Simulation summary

When an O atom (bonded to 1 Ga and 2 Zn; 3.92 Å from the defect) at an O vacancy (charge 0; the missing O was bonded to 1 Ga and 3 Zn; nearest metals Zn at 1.6 Å, Zn at 1.7 Å, Ga at 1.8 Å, Zn at 2.3 Å and Zn at 3.5 Å) in amorphous Ga-Zn oxide (Ga:Zn = 1:2) is calculated with DFT-r2SCAN (remark: such values missed their lab check; a learned potential made the glass), the quadrupole coupling C_Q of ¹⁷O is 4.65 MHz and the field-gradient asymmetry η is 0.74.

When an O atom (bonded to 2 Ga and 1 Zn; 2.78 Å from the defect) at an O vacancy (charge +2; the missing O was bonded to 2 Ga and 1 Zn; nearest metals Zn at 1.6 Å, Ga at 2.2 Å, Ga at 2.6 Å, Zn at 3.2 Å and Ga at 3.3 Å) in amorphous oxide of Ga and Zn in the atomic ratio 1:1 is calculated with DFT-r2SCAN (remark: such values missed their lab check; a learned potential made the glass; includes a lasting rearrangement of the glass), the quadrupole coupling C_Q of ¹⁷O is 4.53 MHz and the field-gradient asymmetry η is 0.68.